gaseous In(dmae)3, dmae: 2-dimethylaminoethoxo
functional: PBE0-D3(BJ)
shortest center-to-ligand In-O distance: 2.046 angstrom
maximum centre–ligand In–O bond distance: 2.077 angstrom
shortest center-to-ligand In-N distance: 2.443 angstrom
maximum centre–ligand In–N bond distance: 2.612 angstrom
partial charge on the central In from IAO population analysis: 1.15 e
net Bader charge on the In center: 1.88 e

gaseous In(OAc)2⁻, singlet, anion of: bis(acetato)indium
functional: ωB97X-D3(BJ)
min. In-O distance (centre to ligand): 2.327 angstrom
maximum centre-to-ligand In–O distance: 2.654 angstrom
minimum bond angle θ(O–In–O): 53 deg
maximum O–In–O valence angle: 120 deg